DFT results

hexagonal AsC2Hf4Mg [P-6m2], uniaxially strained by +1.6% along [0001] by PBEsol => density of states within about 0.2 eV of the Fermi level 0.626 states/eV per atom, energy relative to the unstrained cell 2.138 meV/atom, uniaxial stress, positive in tension 2.776 GPa
triclinic CaO5Pb2 [P-1] by SevenNet-0 (machine-learned potential) => lowest optical phonon at the zone centre (negative if imaginary) 64.23 cm⁻¹
trigonal Ag4Cu5Ru [P3m1] by PET-OMat-S (machine-learned potential) => elastic constant C44 27.62 GPa, Poisson's ratio (Hill average) 0.366, longitudinal speed of sound in a polycrystal 4.245 km/s, transverse speed of sound in a polycrystal 1.948 km/s, elastic Debye temperature 268.0 K
BaZnCd6 [P4/mmm], +2% biaxial strain in the (110) plane by HSE06 => calculated band gap 0.00 eV
cubic Ag3Pt [Pm-3m] by r²SCAN => volume 16.7 Å³/atom
cubic AlC4LiN4 [P-43m] by WC (remark: doubtful) => hole mass (harmonic mean over directions) 3.876 m_e
cubic Cr2FeGa [F-43m] by PBEsol+DMFT => largest lasting moment of a d shell in the paramagnet 0.683 μB, largest instantaneous moment of a d shell 2.117 μB, mass enhancement of the quasiparticles 1.619
Li2CaAg2P2 [R-3m], -1.6% biaxial strain in the (10-10) plane by PBEsol => density of states within about 0.2 eV of the Fermi level 0.128 states/eV per atom, energy relative to the unstrained cell 3.375 meV/atom, mean in-plane stress, positive in tension -1.925 GPa
monoclinic C4H6As10 [P2_1/c] by LDA => calculated smallest direct gap 0.211 eV
trigonal BInN2 [P3m1] by HSE06 => calculated smallest direct gap 1.918 eV
TlSe-type InGaSe2 [I4/mcm], +2.4% uniaxial strain along [110] by HISS => calculated band gap 0.38 eV
C10H24Cu2N4O8 [P-1], at 4 GPa by rVV10 (remark: not the ground state; doubtful: two programs disagree under rVV10) => mean electron effective mass 2.89 m_e